{"compound": "Ag4Ta3NbO12", "space_group": "Im-3m", "method": "DFT (r2SCAN)", "formation enthalpy [eV atom⁻¹]": -2.2}
{"compound": "Ge1 Se2", "space_group": "C2/m, no. 12", "method": "r2SCAN+D3(BJ)", "lattice parameter a [Å]": 11.11, "b-axis lattice constant [Å]": 6.133, "c lattice constant [Å]": 6.213}